Simulation summary

With LDA, we obtain for the (010) surface of CrB-type ZrNi (4.9 Å film) (remark: doubtful: it includes the strain energy of another functional's geometry) a surface energy σ of 1.85 J/m^2.
Calculations on the (001) surface of bcc In (9.3 Å film) with PET-OMat-S (machine-learned potential) yield a surface energy σ of 0.37 J/m^2. In the lab, In (I4/mmm) shows a mean surface energy of 0.63 J/m² (generally measured just below the melting point).
Calculations on the (010) surface of Al4P3As (space group Cm, No. 8) (9.8 Å film) with PBEsol yield a surface energy σ of 0.94 J/m^2.
With PBEsol, we obtain for the (110) surface of YScInN3 (space group I4mm, No. 107) (9.4 Å film) a surface energy σ of 0.97 J/m^2.
Calculations on the (110) surface of SiSe2 (space group I-42d, No. 122) (6.3 Å film) with WC (remark: doubtful: it includes the strain energy of another functional's geometry) yield a surface energy σ of 0.57 J/m^2.
With PBEsol+D3, we obtain for the (110) surface of zinc-blende AlP (space group F-43m, No. 216) (17.4 Å film) (remark: doubtful: it includes the strain energy of another functional's geometry) a surface energy σ of 1.18 J/m^2.
With PBEsol, we obtain for the (010) surface of M'-YTaO4 (16.3 Å film) a surface energy σ of 0.74 J/m^2.
Calculations on the (010) surface of Al6AsP2Sb3 (space group Cm, No. 8) (6.2 Å film) with PBEsol yield a surface energy σ of 0.72 J/m^2.